crystal; case; functional; remark; electron affinity (from the bulk band edge, face with the higher vacuum level) [eV]; electron affinity (from the bulk band edge, face with the lower vacuum level) [eV]
isolated slab with 8 metal-atom layers built from bulk P42/nmc HfO₂ in the (100) orientation; indexed with a = 3.6 Å, b = 3.6 Å, c = 5.2 Å, O adatoms in a peroxo configuration, 3 per 37 Å² cell on each face; r2SCAN+rVV10; "not checked against measurements; it may have no barrier to the lower form; only metastable; the k-mesh can miss a band edge"; 3.88; 3.48